First-principles data

compound  space group  theory  remark  highest optical phonon frequency at Γ [cm⁻¹]
Mg2SSe  I-42d  PET-OMAD-S (machine-learned potential)  without LO-TO splitting  328